With PBEsol, we obtain for orthorhombic Al3PAs2 (space group Imm2, no. 44) a bulk modulus B0 of 77 GPa.
With PBEsol, we obtain for orthorhombic MoIrGe (space group Imma, no. 74) a bulk modulus B0 of 250 GPa.
Calculations on tetragonal BaScAl (space group I4/mmm, no. 139) with HSE06 yield a bulk modulus B0 of 31 GPa.
With PET-OMat-S (machine-learned potential), we obtain for rhombohedral Ru3IrGeSi3 (space group R3, no. 146) a bulk modulus B0 of 168 GPa.
With PET-OMat-S (machine-learned potential), we obtain for hexagonal V4Au3 (space group P6/mmm, no. 191) a bulk modulus B0 of 146 GPa.
Measurements on Sr (Fm-3m) find a bulk modulus of 12.1 GPa (isothermal, piston-cylinder compression). With r2SCAN, we obtain for bcc Sr a bulk modulus B0 of 11 GPa.
With PBEsol, we obtain for monoclinic MgCdHg2Te4 (space group Cm, no. 8) a bulk modulus B0 of 40 GPa.
Calculations on orthorhombic MgTiZnGa (space group Pmmm, no. 47) with PBEsol yield a bulk modulus B0 of 94 GPa.
Calculations on orthorhombic LaYMn2Ru2P4 (space group C222, no. 21) with MACE-MPA-0 (machine-learned potential) yield a bulk modulus B0 of 116 GPa.
Calculations on Sc4As3Sb (space group Cmmm) with PET-OMAD-S (machine-learned potential) yield a bulk modulus B0 of 81 GPa.
With optPBE-vdW, we obtain for hexagonal Ta2P3 (space group P-6m2, no. 187) a bulk modulus B0 of 141 GPa.
With PBEsol, we obtain for orthorhombic Sr6SiGeO2 (space group Imm2, no. 44) a bulk modulus B0 of 50 GPa.